Relaxed structures from a DFT study of Li on Al's site in Al2O3 (R-3c)

They can include metastable forms and reference structures, such as a clean host or a free molecule. Learned potentials proposed many of the starting structures, and made any amorphous part.

A periodic cell (Al75LiO114, charge -1, net moment 1 μB), relaxed in HSE06:
190
Lattice="4.7596 10.9917 -4.3321 7.1393 -9.6178 -4.3321 -11.8989 -1.374 -4.3321" pbc="T T T"
Al 0 0.003 -11.091
Al -0.003 -2.748 -10.602
Al -2.376 1.381 -10.602
Al 2.386 1.37 -10.603
O -3.299 0.002 -9.751
O -0.726 1.262 -9.751
O 1.655 2.857 -9.751
O -3.101 -5.382 -9.748
O -0.916 -4.124 -9.743
O -3.109 -2.862 -9.745
O 1.652 -2.86 -9.748
O -0.726 -1.262 -9.748
O 4.037 -1.267 -9.737
O 1.461 -0.001 -9.749
O 6.22 0.001 -9.744
O 4.037 1.262 -9.742
O -3.112 2.861 -9.741
O -0.92 4.128 -9.742
O -3.106 5.382 -9.741
Al -4.757 -5.488 -8.909
Al -0.001 -5.501 -8.913
Al -2.378 -1.373 -8.911
Al 2.38 -1.373 -8.91
Al 7.141 -1.382 -8.906
Al -4.759 2.747 -8.906
Al 0.001 2.748 -8.911
Al 4.767 2.746 -8.909
Al -2.358 6.863 -8.897
Al 9.539 -0.018 -8.451
Al -4.781 -8.239 -8.445
Al -2.377 -4.126 -8.431
Al 2.383 -4.122 -8.425
Al -4.753 0.001 -8.428
Al 0.001 0.004 -8.437
Al 4.764 0 -8.423
Al -2.38 4.12 -8.423
Al 2.383 4.113 -8.429
Al -4.752 8.265 -8.41
O -3.829 -9.618 -7.585
O -1.644 -8.357 -7.583
O -4.031 -6.757 -7.582
O 0.733 -6.756 -7.585
O -6.218 -5.484 -7.569
O -1.454 -5.5 -7.586
O 3.301 -5.492 -7.582
O -4.024 -4.234 -7.582
O 0.732 -4.225 -7.574
O 5.485 -4.23 -7.584
O -6.395 -2.633 -7.583
O -1.654 -2.638 -7.592
O 3.104 -2.635 -7.573
O 7.863 -2.647 -7.573
O -3.833 -1.376 -7.586
O 0.927 -1.373 -7.589
O 5.682 -1.374 -7.58
O 10.44 -1.39 -7.561
O -6.399 -0.109 -7.582
O -1.649 -0.113 -7.59
O 3.11 -0.11 -7.582
O 7.875 -0.117 -7.584
O -4.03 1.491 -7.589
O 0.732 1.485 -7.591
O 5.495 1.483 -7.581
O 10.249 1.486 -7.585
O 3.311 2.743 -7.589
O 8.063 2.749 -7.583
O -6.214 2.751 -7.583
O -1.456 2.75 -7.59
O -4.031 4.014 -7.58
O 0.73 4.011 -7.589
O 5.493 4.005 -7.585
O -6.406 5.606 -7.585
O -1.649 5.605 -7.579
O 3.107 5.599 -7.588
O -3.831 6.874 -7.578
O 0.923 6.863 -7.586
O -6.409 8.126 -7.577
O -1.636 8.13 -7.569
O -4.007 9.729 -7.552
O -6.42 -8.339 -7.548
Al -0.013 -2.73 -6.766
Al -7.138 -6.864 -6.731
Al -2.381 -6.879 -6.749
Al 2.39 -6.868 -6.739
Al 9.519 -2.755 -6.739
Al -4.749 -2.75 -6.735
Al 4.762 -2.75 -6.733
Al -7.137 1.376 -6.739
Al -2.378 1.377 -6.744
Al 2.379 1.378 -6.74
Al 7.151 1.371 -6.746
Al -4.759 5.501 -6.741
Al 0.003 5.493 -6.732
Al 4.756 5.484 -6.736
Al -2.364 9.62 -6.731
Al 2.403 -9.627 -6.261
Al -4.758 -5.499 -6.263
Al 0.003 -5.507 -6.269
Al 4.785 -5.501 -6.252
Al -7.118 -1.37 -6.253
Al -2.375 -1.365 -6.254
Al 2.384 -1.36 -6.262
Al 7.144 -1.372 -6.261
Al -9.533 2.735 -6.266
Al 0.004 2.748 -6.263
Al 4.765 2.741 -6.26
Al -4.758 2.75 -6.259
Al -2.377 6.868 -6.253
Al 7.14 6.872 -6.254
Al 2.378 6.881 -6.249
O 1.669 2.646 -5.452
O 4.04 -9.722 -5.421
O 1.656 -8.134 -5.42
O 6.37 -8.004 -5.376
O -0.918 -6.874 -5.42
O 3.825 -6.856 -5.412
O -3.108 -5.616 -5.422
O 1.648 -5.601 -5.416
O 6.416 -5.554 -5.413
O -5.47 -4.012 -5.41
O -0.744 -4.029 -5.434
O 4.032 -4.006 -5.411
O -8 -2.769 -5.411
O -3.295 -2.749 -5.418
O 1.461 -2.738 -5.393
O 6.216 -2.735 -5.411
O -10.129 -1.528 -5.387
O -5.474 -1.485 -5.412
O -0.721 -1.5 -5.431
O 4.031 -1.484 -5.414
O -7.848 0.115 -5.414
O -3.125 0.121 -5.448
O 1.646 0.1 -5.417
O 6.415 0.114 -5.418
O -10.429 1.368 -5.421
O -5.677 1.379 -5.416
O -0.932 1.387 -5.445
O 3.842 1.368 -5.419
O -7.868 2.636 -5.421
O -3.113 2.642 -5.421
O 6.413 2.635 -5.417
O -5.489 4.236 -5.415
O -0.727 4.232 -5.419
O 4.036 4.225 -5.419
O -3.302 5.496 -5.413
O 1.459 5.492 -5.416
O 6.22 5.493 -5.418
O -0.731 6.749 -5.411
O 4.033 6.739 -5.417
O 1.621 8.334 -5.416
O 6.415 8.348 -5.425
O 3.789 9.528 -5.41
Al 4.782 -8.238 -4.591
Al -2.404 -4.139 -4.571
Al 2.394 -4.131 -4.557
Al -9.527 -0.021 -4.599
Al -4.75 0.003 -4.571
Al 4.765 0 -4.57
Al -2.378 4.115 -4.568
Al 2.379 4.114 -4.575
Al 4.753 8.256 -4.594
Al -0.027 0.055 -4.514
Al -0.055 -2.842 -4.152
Al 2.387 -6.874 -4.095
Al -4.746 -2.736 -4.08
Al 4.761 -2.742 -4.085
Al -7.138 1.368 -4.095
Al -2.376 1.366 -4.097
Al 2.379 1.371 -4.093
Al 0.004 5.479 -4.08
Al 4.758 5.499 -4.093
O 0.842 -1.379 -3.405
O 0.915 -4.142 -3.262
O -1.648 -2.877 -3.26
O -1.478 -0.027 -3.349
O 3.323 -0.004 -3.25
O -4.028 1.267 -3.255
O 0.758 1.282 -3.333
O -1.656 2.861 -3.258
O 3.123 2.859 -3.26
O 0.924 4.104 -3.25
O 3.109 5.38 -3.252
O 3.108 -5.38 -3.246
O 3.111 -2.853 -3.236
O -4.012 -1.258 -3.246
O -6.207 0 -3.249
Al -2.294 -1.331 -2.405
Al 0.003 2.646 -2.407
Al 2.428 -1.342 -2.324
Li -0.016 0.069 -1.671

A periodic cell (Al75LiO114, charge -2), relaxed in HSE06:
190
Lattice="4.7596 10.9917 -4.3321 7.1393 -9.6178 -4.3321 -11.8989 -1.374 -4.3321" pbc="T T T"
Al -0.003 -0.005 -11.068
Al -0.012 -2.742 -10.58
Al -2.378 1.358 -10.58
Al 2.382 1.372 -10.593
O -3.11 -5.395 -9.753
O -0.913 -4.151 -9.787
O -3.103 -2.87 -9.764
O -0.721 -1.255 -9.764
O -3.31 0 -9.764
O 1.469 0.001 -9.753
O -0.706 1.282 -9.787
O 1.657 2.856 -9.75
O 1.649 -2.859 -9.748
O 4.031 -1.26 -9.748
O 6.218 0.001 -9.748
O 4.033 1.264 -9.75
O -3.107 2.855 -9.748
O -0.923 4.121 -9.746
O -3.116 5.372 -9.741
Al -4.753 -5.495 -8.898
Al 0 -5.493 -8.906
Al 2.377 -1.372 -8.898
Al 7.142 -1.374 -8.904
Al -4.759 2.742 -8.898
Al -0.001 2.744 -8.906
Al 4.759 2.751 -8.907
Al -2.385 6.86 -8.904
Al -2.378 -1.375 -8.763
Al -4.758 -8.248 -8.425
Al -2.374 -4.117 -8.433
Al 2.367 -4.115 -8.41
Al -4.755 -0.007 -8.433
Al -0.006 -0.001 -8.433
Al 4.763 0 -8.425
Al 9.521 -0.001 -8.433
Al -2.378 4.105 -8.41
Al 2.378 4.129 -8.428
Al -4.759 8.245 -8.423
O -1.618 -2.693 -7.667
O -3.899 -1.375 -7.668
O -1.617 -0.058 -7.668
O -3.829 -9.623 -7.589
O -6.411 -8.356 -7.587
O -1.647 -8.358 -7.584
O -4.031 -6.767 -7.582
O 0.73 -6.756 -7.582
O -6.218 -5.506 -7.583
O -1.458 -5.51 -7.592
O 3.3 -5.483 -7.567
O -4.033 -4.249 -7.587
O 0.722 -4.229 -7.577
O 5.492 -4.232 -7.578
O -6.4 -2.633 -7.577
O 3.119 -2.635 -7.583
O 7.869 -2.64 -7.586
O 0.938 -1.371 -7.587
O 5.684 -1.377 -7.587
O 10.445 -1.376 -7.593
O -6.419 -0.104 -7.592
O 3.118 -0.11 -7.582
O 7.868 -0.114 -7.593
O -4.04 1.495 -7.587
O 0.743 1.489 -7.592
O 5.49 1.492 -7.589
O 10.249 1.486 -7.593
O -1.457 2.737 -7.577
O 8.061 2.749 -7.586
O -6.222 2.752 -7.582
O 3.304 2.75 -7.584
O -4.036 4.015 -7.583
O 0.728 4.008 -7.582
O 5.488 4.014 -7.582
O -6.408 5.608 -7.587
O -1.66 5.596 -7.567
O 3.109 5.603 -7.58
O -3.839 6.87 -7.578
O -6.406 8.132 -7.586
O -1.65 8.126 -7.577
O -4.024 9.728 -7.582
O 0.914 6.851 -7.549
Al -7.135 -6.876 -6.731
Al -2.38 -6.869 -6.74
Al 2.377 -6.863 -6.733
Al -4.668 -2.699 -6.734
Al -0.087 -2.696 -6.734
Al 4.764 -2.744 -6.731
Al 9.52 -2.743 -6.736
Al -2.38 1.27 -6.734
Al -7.135 1.373 -6.74
Al 2.381 1.37 -6.74
Al 7.147 1.371 -6.736
Al -4.764 5.495 -6.731
Al -0.003 5.487 -6.733
Al 4.758 5.502 -6.743
Al -2.37 9.616 -6.743
Al 2.385 -9.613 -6.271
Al -4.764 -5.476 -6.252
Al 0.001 -5.476 -6.265
Al 4.764 -5.498 -6.257
Al -7.119 -1.384 -6.265
Al 2.366 -1.391 -6.252
Al -9.518 2.746 -6.261
Al -4.737 2.742 -6.252
Al -0.016 2.736 -6.265
Al 4.761 2.748 -6.261
Al -2.379 6.872 -6.257
Al 2.375 6.869 -6.271
Al 7.139 6.867 -6.257
Al 7.154 -1.367 -6.248
Li -2.378 -1.375 -6.098
O 6.384 0.118 -5.455
O 4.033 -9.73 -5.416
O 1.649 -8.132 -5.409
O 6.415 -8.133 -5.416
O -0.917 -6.869 -5.42
O 3.841 -6.866 -5.407
O -3.109 -5.624 -5.414
O 1.654 -5.613 -5.411
O 6.416 -5.609 -5.416
O -5.533 -4.037 -5.41
O -0.73 -4.022 -5.413
O 4.047 -4.014 -5.409
O -3.383 -2.836 -5.377
O 1.505 -2.776 -5.409
O -8.064 -2.748 -5.411
O 6.222 -2.747 -5.416
O -10.243 -1.484 -5.409
O -5.495 -1.478 -5.413
O -0.611 -1.515 -5.377
O 4.033 -1.488 -5.414
O -7.866 0.107 -5.419
O 1.666 0.116 -5.414
O -3.14 0.226 -5.377
O -10.438 1.371 -5.417
O -5.692 1.382 -5.414
O -0.909 1.376 -5.413
O 3.839 1.378 -5.418
O -7.87 2.633 -5.418
O 1.649 2.637 -5.419
O 6.405 2.643 -5.421
O -3.106 2.688 -5.41
O -5.486 4.234 -5.414
O -0.724 4.236 -5.411
O 4.03 4.232 -5.417
O -3.305 5.508 -5.409
O 1.46 5.491 -5.409
O 6.216 5.492 -5.416
O -0.732 6.756 -5.407
O 4.031 6.755 -5.416
O 1.652 8.354 -5.416
O 6.416 8.35 -5.407
O 3.84 9.616 -5.416
Al 4.761 -8.246 -4.572
Al -2.39 -4.099 -4.598
Al 2.392 -4.125 -4.571
Al -9.513 -0.001 -4.575
Al -4.732 -0.003 -4.598
Al -0.013 -0.023 -4.598
Al 4.765 -0.001 -4.574
Al -2.382 4.131 -4.571
Al 2.379 4.117 -4.575
Al 4.76 8.243 -4.571
Al 2.38 -6.872 -4.091
Al -4.747 -2.769 -4.113
Al 0.014 -2.729 -4.113
Al 4.775 -2.741 -4.078
Al -7.129 1.372 -4.096
Al -2.401 1.374 -4.113
Al 2.376 1.366 -4.096
Al 0.004 5.495 -4.091
Al 4.759 5.496 -4.093
O 3.107 2.857 -3.252
O 3.104 5.38 -3.257
O 3.111 -5.389 -3.246
O 0.928 -4.12 -3.245
O -1.648 -2.867 -3.244
O 3.124 -2.865 -3.235
O -4.035 -1.261 -3.244
O 0.751 -1.263 -3.217
O -6.218 0.002 -3.248
O -1.451 0.003 -3.244
O 3.306 -0.002 -3.25
O -4.04 1.279 -3.217
O 0.734 1.262 -3.248
O -1.654 2.861 -3.245
O 0.921 4.116 -3.249
Al -2.378 -1.375 -2.429
Al 2.39 -1.375 -2.4
Al -0.003 2.74 -2.411
Al 0.005 -0.007 -1.939
